First-principles data

We ran PBEsol on HSE06 geometries on a F substitutional on O (FO) in corundum (aluminum(III) oxide) (charge 0, spin 1/2, about C2 symmetry, nucleus: F with 2 Al at 1.78 Å, part of the defect, 2.5 Å from the atom with the most spin) (remark: this charge is never the stable one) and found that its net spin on the atom (in its Voronoi cell) is 0.145 electrons.

When an isolated system of one neutral tungsten atom and one neutral mercury atom (lowest state identified, atoms colliding head-on, vs. initial relative kinetic energy) is calculated with scalar-relativistic r²SCAN (remark: not checked against measurements; lacks spin-orbit coupling, which matters here), the distance of closest approach (at 1 eV) is 2.262 Å, the distance of closest approach (at 3 eV) is 2.090 Å, the distance of closest approach (at 10 eV) is 1.837 Å, the distance of closest approach (at 30 eV) is 1.565 Å and the distance of closest approach (at 100 eV) is 1.267 Å.

When CCHCHCH(O)CC adsorbed on the Mo (321) facet is calculated with r²SCAN+rVV10//rev-vdW-DF2 (remark: the same calculation in rev-vdW-DF2 missed its lab check), the formation energy (against CH4(g), H2O(g) and H2(g)) is 5.16 eV.

When one triplet O2 molecule in glassy HfSiO4 (guest in the most stable position of one cell, its centre 2.68 Å from the nearest atom of the empty glass, nearest guest–host pair O–O at 2.68 Å) is calculated with rev-vdW-DF2 on r²SCAN+rVV10 geometries (remark: not checked against measurements; a learned potential made the glass; the search can miss sites where the gas takes an electron or reacts), the solution energy (from the free gas, negative if bound) is -0.03 eV.

We ran RPBE//rev-vdW-DF2 on the reaction CNH* → NH* + C* on Ni/Si-terminated NiSi(010) (axes b < a < c) and found that its activation barrier from the adsorbed reactant is 1.19 eV.

When gaseous SnHMe2 (name: hydridodimethyltin) is calculated with binary-encounter-Bethe (BEB) theory on Hartree-Fock orbitals with an ωB97M-V threshold (remark: not checked against measurements), the total electron-impact ionization cross section at 50 eV is 10.6 Å², the total electron-impact ionization cross section at 70 eV is 10.7 Å², the total electron-impact ionization cross section at 100 eV is 10.0 Å², the total electron-impact ionization cross section at 200 eV is 7.56 Å², the total electron-impact ionization cross section at 500 eV is 4.25 Å² and the total electron-impact ionization cross section at 1000 eV is 2.53 Å².

When a Sb substitutional on Ga (SbGa) in zinc-blende gallium monoarsenide (F-43m, no. 216) (net charge: +1, unpaired electrons: 1) is calculated with DFT-r2SCAN, the displacement of Sb from the lattice site is 0.02 Å.

When an isolated system of one neutral antimony atom and one neutral thallium atom (lowest state identified, atoms colliding head-on, vs. initial relative kinetic energy) is calculated with scalar-relativistic r²SCAN (remark: not checked against measurements), the distance of closest approach (at 300 eV) is 1.038 Å, the distance of closest approach (at 1000 eV) is 0.777 Å and the distance of closest approach (at 3000 eV) is 0.571 Å.

When an N atom (bonded to 2 C and Si) of gaseous (dimethylamino)silane (SiH3(NMe2)) (isolated molecule) is calculated with HSE06 ΔSCF on r²SCAN+rVV10 geometries, the core-level N 1s binding energy (from the vacuum level, calibrated to one measured line) is 404.37 eV and the core-level N 1s binding-energy shift (relative to N bonded to 3 H in gaseous NH3) is -1.15 eV.

When gaseous MoF4Cl⁻ (triplet, anion of: chlorotetrafluoromolybdenum) is calculated with ωB97X-D3(BJ), the Hirshfeld charge on the Mo atom is 0.72 e, the least positive Hirshfeld charge on one F atom is -0.40 e, the most positive Hirshfeld charge on one F atom is -0.29 e, the Hirshfeld charge on the Cl atom is -0.45 e, the Hirshfeld spin population on the Mo atom is 1.65 and the lowest Hirshfeld spin population on one F atom is 0.05.

We ran HSE06+rVV10 on r²SCAN+rVV10 geometries on Ag single atom on freestanding 1H-MoS2 (monolayer) with a 21.8° tilt grain boundary of 5-7 dislocation cores and Mo-Mo bonds (remark: the same calculation in r2SCAN+rVV10 missed its lab check) and found that its binding energy (at its deepest site, against the free atom, positive if bound) is 2.53 eV, its energy relative to the free atom (at the transition state for passing through) is 0.21 eV, its energy relative to an adatom on the pristine sheet (at its deepest site) is -1.81 eV and its energy relative to an adatom on the pristine sheet (at the transition state for passing through) is 0.93 eV.

We ran rev-vdW-DF2//r²SCAN+rVV10 on H2S adsorbed on the amorphous Ta2O5 surface carrying 4.7 OH per square nanometre (adsorbed without dissociation, 0.79/nm²) (remark: not checked against measurements; one small patch, and a learned potential made the glass; the surface is metastable, as it has a lower form) and found that its adsorption energy (negative if bound) is -0.54 eV.

When 4H-SiC (P63mc) with P on 1.56% of the C sites (7.6×10²⁰ cm⁻³) (periodic array of neutral dopants, site beside 4 Si (hexagonal), at the undoped r2SCAN lattice, site symmetry 3m, no spin-orbit coupling) is calculated with LAK on r²SCAN geometries (remark: the same calculation in HSE06 missed its lab check; another form is close in energy, and other methods may prefer it), the theoretical change in the band gap on doping (between the host-like band edges) is -0.101 eV.

We ran optB86b-vdW on an antiparallel bilayer of SnSe2 on ZrSe2 midway between AbC AcB and AbC BaC stacking (stacking order: bottom → top, anions: uppercase, in-plane lattices: strained to match) (remark: not checked against measurements; sensitive to the choice of valence shells) and found that its energy relative to AbC AcB stacking is 22.18 meV per unit cell and its interlayer spacing between the facing atomic planes is 3.138 Å.

We ran DFT-HSE06 on normal Ga-O bond near the interface of a-Al2O3 on a-In3GaZn2O8 (0.4 Å into the amorphous Al2O3 from interface 1, total charge 0, reaction: Ga-O + NH3 → Ga-NH2 + H-O) (remark: one path at one site in one model; the products have a lower arrangement; not checked against measurements) and found that its energy of the final state relative to the neutral site alone and NH3 in the gas is 1.96 eV.

When a Ga dangling bond (backed by three As) with added F near the interface of Al2O3 on In0.5Ga0.5As(110) (1.1 Å into the In0.5Ga0.5As from interface 1, the upper (110) face of In0.5Ga0.5As against Al2O3) is calculated with HISS (remark: one site in one model; the site was built around H, so may be tight; a lower structure may be missing; the passivant also bonds to other atoms; not checked against measurements), the passivation reaction energy (negative if exothermic) exchanging atoms with F2 molecules (Fermi level at mid-gap of In0.5Ga0.5As) is -4.60 eV and the passivation reaction energy (negative if exothermic) from HF, releasing 1/2 H2 (Fermi level at mid-gap of In0.5Ga0.5As) is -1.56 eV.

We ran HSE06 ΔSCF on r²SCAN geometries on a Zn atom (neighbours O at 1.95, 2.07, 2.28 and 2.48 Å; H at 1.59 Å; nearest metal Zn at 3.13 Å; 1.59 Å from the defect) at interstitial H (charge -1; as H on metal; nearest metals Zn at 1.6 Å, Ga at 2.6 Å, Zn at 2.6 Å, Zn at 3.0 Å and Ga at 3.1 Å) in amorphous Ga-Zn oxide (Ga:Zn = 1:1) (remark: not checked against measurements; a learned potential made the glass; usually not the lowest form at this charge; without the cell's charged background, about 0.2 eV higher per unit of positive charge) and found that its core-level Zn 2p binding-energy shift (relative to its element's mean in the defect-free film) is -0.34 eV.

When the abstraction saddle point of the gas-phase reaction MoO2I2 + CH3 → MoO2I + CH3I (on the doublet potential energy surface) is calculated with ωB97X-D3(BJ), the magnitude of the imaginary frequency is 384 cm-1, the total Hirshfeld charge on the first reactant's atoms is -0.05 e and the net spin population on the first reactant's atoms is 0.32.

We ran PBE0-D3(BJ)/SMD//B3LYP-D4 with 12 explicit outer waters on [Co(H2O)6]³⁺ + C3H4N2 ⇌ [Co(C3H4N2)(H2O)5]³⁺ + H2O in water (ligand, in any protonation state: pyrazole) (remark: the same calculation in ωB97M-V/SMD missed its lab check; the method's mean absolute error on like measurements is 2.2 log units) and found that its log10 of the binding constant at 25 °C is 6.6.

When the gas-phase reaction SiCl(NH2)3 → Si(NH2)3 + Cl is calculated with a collision-limit estimate on ωB97M-V//PBE0-D3(BJ) (remark: not checked against measurements), the log10 of an upper bound on the high-pressure rate constant in s⁻¹ (200 °C) is -38.7, the log10 of an upper bound on the high-pressure rate constant in s⁻¹ (300 °C) is -29.0 and the log10 of an upper bound on the high-pressure rate constant in s⁻¹ (400 °C) is -22.1.

We ran r²SCAN+rVV10 on the etch step (*Si)(*SiH)2SiF + H2O(g) → (*SiH)2SiF(OH) + *SiH (H2O breaking the Si-Si back bond) on H-terminated Si(110) (one H per surface Si atom) (1.25 nm² supercell) (remark: so low a frequency is only rough) and found that its lower bound on the transition state's imaginary frequency is 173 cm-1.

When the gas-phase reaction Rh(iPr-amd)(CO)2 → Rh(iPr-amd)(CO) + CO (iPr-amd: N,N'-diisopropylacetamidinato) is calculated with r²SCAN-D4//PBE0-D3(BJ) (remark: not checked against measurements), the bond dissociation enthalpy at 298 K is 245.7 kJ/mol.

We ran a mean-field microkinetic model on RPBE//rev-vdW-DF2 (worse than guessing on published processes) on thermal ALD of CoSi2 on Si-terminated CoSi2(111) from Co(iPr-amd)2, then SiH2Cl2 (doses: 10 Pa for 2 s then 100 Pa for 10 s, with 5 s purges, iPr-amd: N,N'-diisopropylacetamidinate) (remark: this model missed its lab check; growth from the precursor alone may be false; the precursor already loosens a ligand as it lands; the model has no sink for the precursor's carbon, so any that stays limits growth; some by-products' volatility is assumed; the precursor may be bound too weakly, as this method favours another spin; saturation is unsure, as dense layers rebuild the surface; no growth of CoSi2; that may be false, as this functional puts deposition too far uphill) and found that its net Co growth per cycle (100 °C) is 0.00 atoms/nm², its net Si growth per cycle (100 °C) is 0.00 atoms/nm², its net Co growth per cycle (200 °C) is 0.00 atoms/nm², its net Si growth per cycle (200 °C) is 0.00 atoms/nm², its net Co growth per cycle (300 °C) is 0.00 atoms/nm² and its net Si growth per cycle (300 °C) is 0.00 atoms/nm².

When [Pb(H2O)6]²⁺ + C2H3O2⁻ = [Pb(C2H3O2)(H2O)3]⁺ + 3 H2O (aqueous) (ligand, in any protonation state: acetate) is calculated with ωB97M-V/C-PCM//B3LYP-D4 with no outer waters (remark: the same calculation in ωB97M-V/SMD missed its lab check), the log10 of the binding constant at 25 °C is 14.5.